First-principles data

Within transition-state theory on ωB97M-V//r²SCAN+rVV10, the reaction O-[C3H9Si]* + Ru(EtCp)2 → O-Ru(EtCp)* + [C3H9Si]EtCp (Ru(EtCp)2 = bis(ethylcyclopentadienyl)ruthenium) at a full inhibitor layer of (dimethylamino)trimethylsilane (bound by SiMe3(NMe2) + H* → SiC3H9* + C2H7N; 3.9 per nm²) on amorphous Ta2O5 with 4.7 OH/nm² (supercell area 1.27 nm², p_gas = 10 Pa) (remark: not checked against measurements; crowded by its periodic images; from a constrained structure, not a true saddle; one patch of a glass that a learned potential made; the final products' energy is unknown; the slab has a lower form; with estimated vibrations) is found to have a log10 of the net rate per site in s⁻¹ at 150 °C, ignoring competing reactions of -71.3, a log10 of the net rate per site in s⁻¹ at 250 °C, ignoring competing reactions of -58.1 and a log10 of the net rate per site in s⁻¹ at 350 °C, ignoring competing reactions of -49.2.

The reaction HfCp(NMe2)3 → C11H22HfN3* + H* (by C-H scission; HfCp(NMe2)3 = (cyclopentadienyl)tris(dimethylamido)hafnium) at a full inhibitor layer of hexafluoroacetylacetone (enol) (bound by Hhfac → C5HO2F6* + ½ H2; 2.7 per nm²), less one molecule per cell, on bare Cu(111) slab (supercell area 1.48 nm², p_gas = 10 Pa) was studied in transition-state theory on rev-vdW-DF2//r²SCAN+rVV10 (remark: not checked against measurements; a product has no bond to the surface, and might desorb; an unconfirmed saddle; assumes that the H is carried off; the inhibitors move aside, over an unknown barrier; with estimated vibrations), where its log10 of the net rate per site in s⁻¹ at 150 °C, ignoring competing reactions equals 2.3, its log10 of the net rate per site in s⁻¹ at 250 °C, ignoring competing reactions equals 1.3 and its log10 of the net rate per site in s⁻¹ at 350 °C, ignoring competing reactions equals 0.7.

Within transition-state theory on ωB97M-V//r²SCAN+rVV10, the reaction [C2H3O2]* + Mo(MeCp)(CO)2(NO) → [C2H3O2]Mo(MeCp)(CO)(NO)* + CO (Mo(MeCp)(CO)2(NO) = dicarbonyl(methylcyclopentadienyl)(nitrosyl)molybdenum) at a full inhibitor layer of acetic acid (bound by AcOH + NH2* → C2H3O2* + NH3; 4.3 per nm²), less one molecule per cell, on a-Si3N4 with an areal density of 4.3 per nm² for NH2 and 4.3 per nm² for NH (supercell area 1.16 nm², p_gas = 10 Pa) (remark: not checked against measurements; its edge-sharing tetrahedra may be unusually reactive; one patch of a glass that a learned potential made; the slab has a lower form; with estimated vibrations) is found to have a log10 of the net rate per site in s⁻¹ at 150 °C, ignoring competing reactions of -9.3, a log10 of the net rate per site in s⁻¹ at 250 °C, ignoring competing reactions of -7.7 and a log10 of the net rate per site in s⁻¹ at 350 °C, ignoring competing reactions of -6.6.

The reaction O-[C4H12NSi]* + Ta(NMe2)5 → O-Ta(NMe2)4* + [C4H12NSi]NMe2 (Ta(NMe2)5 = pentakis(dimethylamido)tantalum) at a full inhibitor layer of bis(dimethylamino)dimethylsilane (bound by SiMe2(NMe2)2 + H* → SiC4H12N* + C2H7N; 2.1 per nm²) on amorphous SiO2 with 4.1 OH/nm² (supercell area 1.45 nm², p_gas = 10 Pa) was studied in transition-state theory on rev-vdW-DF2//r²SCAN+rVV10 (remark: not checked against measurements; a higher saddle may lie on the way; an unconfirmed saddle; one patch of a glass that a learned potential made; the slab has a lower form; with estimated vibrations), where its log10 of the net rate per site in s⁻¹ at 150 °C, ignoring competing reactions equals -39.7, its log10 of the net rate per site in s⁻¹ at 250 °C, ignoring competing reactions equals -33.2 and its log10 of the net rate per site in s⁻¹ at 350 °C, ignoring competing reactions equals -28.8.

Within transition-state theory on rev-vdW-DF2//r²SCAN+rVV10, the reaction Mo(NtBu)2(NMe2)2 → Mo(NtBu)2(NMe2)* + NMe2* (Mo(NtBu)2(NMe2)2 = bis(tert-butylimido)bis(dimethylamido)molybdenum) at a full inhibitor layer of bis(dimethylamino)dimethylsilane (bound by SiMe2(NMe2)2 → SiC6H17N2* + ½ H2; 2.0 per nm²) on bare Mo(110) slab (supercell area 1.54 nm², p_gas = 10 Pa) (remark: not checked against measurements; a higher saddle may lie on the way; a product has no bond to the surface, and might desorb; an unconfirmed saddle; the inhibitors move aside, over an unknown barrier; with estimated vibrations) is found to have a log10 of the net rate per site in s⁻¹ at 150 °C, ignoring competing reactions of -41.0, a log10 of the net rate per site in s⁻¹ at 250 °C, ignoring competing reactions of -34.6 and a log10 of the net rate per site in s⁻¹ at 350 °C, ignoring competing reactions of -30.2.

The reaction Hf(NMe2)4 → HfC8H24N4(H)* (in which the surface's O-H bond parts, with what it took from the surface in brackets; Hf(NMe2)4 = tetrakis(dimethylamido)hafnium) at a full inhibitor layer of chlorotrimethylsilane (bound by SiMe3Cl + H* → SiC3H9* + HCl; 2.5 per nm²), less one molecule per cell, on amorphous HfO2 with 6.7 OH per nm² (1.19 nm² cell, gas at 10 Pa) was studied in transition-state theory on optB88-vdW//r²SCAN+rVV10 (remark: not checked against measurements; a product has no bond to the surface, and might desorb; one patch of a glass that a learned potential made; the product can fall back, so it assumes a further step that takes 1 s; with estimated vibrations), where its log10 of the net rate per site in s⁻¹ at 150 °C, ignoring competing reactions equals -7.2, its log10 of the net rate per site in s⁻¹ at 250 °C, ignoring competing reactions equals -9.5 and its log10 of the net rate per site in s⁻¹ at 350 °C, ignoring competing reactions equals -11.3.

The reaction MoCl5 → MoCl4* + Cl* at a full inhibitor layer of trimethoxy(propyl)silane (bound by Si(nPr)(OMe)3 → SiC5H13O2* + CH2O* + ½ H2; 2.0 per nm²) on bare W(110) slab (supercell area 1.48 nm², p_gas = 10 Pa) was studied in transition-state theory on rev-vdW-DF2//r²SCAN+rVV10 (remark: not checked against measurements; an unconfirmed saddle; the product can fall back, so it assumes a further step that takes 1 s; the reference layer relaxed to a lower form; with estimated vibrations), where its log10 of the net rate per site in s⁻¹ at 250 °C, ignoring competing reactions equals -4.2, its log10 of the net rate per site in s⁻¹ at 400 °C, ignoring competing reactions equals -3.1 and its log10 of the net rate per site in s⁻¹ at 550 °C, ignoring competing reactions equals -3.0.

Within transition-state theory on rev-vdW-DF2//r²SCAN+rVV10, the reaction HfCp(NMe2)3 → Hf(C5H5)(NMe2)2* + NMe2* (HfCp(NMe2)3 = (cyclopentadienyl)tris(dimethylamido)hafnium) at a full inhibitor layer of acetic acid (bound by AcOH → C2H3O2* + ½ H2; 7.6 per nm²), less one molecule per cell, on bare Ru(0001) slab (supercell area 1.57 nm², p_gas = 10 Pa) (remark: not checked against measurements; from a constrained structure, not a true saddle; the final products' energy is unknown; with estimated vibrations) is found to have a log10 of the net rate per site in s⁻¹ at 150 °C, ignoring competing reactions of -53.0, a log10 of the net rate per site in s⁻¹ at 250 °C, ignoring competing reactions of -44.2 and a log10 of the net rate per site in s⁻¹ at 350 °C, ignoring competing reactions of -38.2.

Within transition-state theory on optB88-vdW//r²SCAN+rVV10, the reaction [C4H10N]* + MoO2Cl2 → Cl* + [C4H10N]MoO2Cl* at a full inhibitor layer of butylamine (bound by BuNH2 + OH* → C4H10N* + H2O; 3.6 per nm²), less one molecule per cell, on amorphous Al2O3 with 7.2 OH/nm² (supercell area 1.11 nm², p_gas = 10 Pa) (remark: not checked against measurements; an unconfirmed saddle; one patch of a glass that a learned potential made; other bonds change too; the product can fall back, so it assumes a further step that takes 1 s; the slab has a lower form; with estimated vibrations) is found to have a log10 of the net rate per site in s⁻¹ at 250 °C, ignoring competing reactions of -0.3, a log10 of the net rate per site in s⁻¹ at 400 °C, ignoring competing reactions of -0.8 and a log10 of the net rate per site in s⁻¹ at 550 °C, ignoring competing reactions of -3.0.